Calculated properties

InGaZnO4 in the amorphous phase, O atom (bonded to 2 In and 1 Zn; to 3 In and 1 Zn without the defect; 2.26 Å from the defect) at interstitial H (charge -1; as a hydroxyl; nearest metals Ga at 2.7 Å, In at 2.8 Å, In at 2.8 Å, Zn at 2.9 Å and In at 2.9 Å) by HSE06 on r2SCAN geometries (remark: such values missed their lab check; a learned potential made the glass; it may ionize in a larger cell; metals trap two of the electrons, and in HSE06 such forms are almost never as stable as charge +1) -> nuclear quadrupole coupling constant C_Q of ¹⁷O 4.71 MHz